Crystal, Case, Theory, Remark, Quadrupole coupling constant C_Q of ¹¹⁵In [MHz], Electric field gradient asymmetry parameter
"amorphous multicomponent oxide with In, Ga and Zn cations in a mole ratio of 3:2:1", "In atom (with a share of the trapped electrons; neighbours O at 2.11, 2.18, 2.21 and 2.37 Å; nearest metal In at 2.88 Å; 5.15 Å from the defect) at interstitial H (charge -1; as a hydroxyl; nearest metals Zn at 2.4 Å, Zn at 2.6 Å, Ga at 2.7 Å, In at 2.7 Å and In at 3.0 Å)", DFT-r2SCAN, "such values missed their lab check, which had only other elements; a learned potential made the glass; metals trap two of the electrons, and in HSE06 such forms are almost never as stable as charge +1; includes a lasting rearrangement of the glass", 372, 0.09
amorphous InGaO_x (In/Ga = 1/2), "In atom (bonded to 7 O; 3.54 Å from the defect) at an O vacancy holding one H (charge -1; as H on metal; the missing O was bonded to 2 Ga; nearest metals Ga at 1.4 Å, Ga at 1.7 Å, Ga at 2.6 Å, In at 2.9 Å and In at 3.5 Å)", DFT-r2SCAN, "such values missed their lab check, which had only other elements; a learned potential made the glass; metals trap two of the electrons, and in HSE06 such forms are almost never as stable as charge +1", -74, 0.42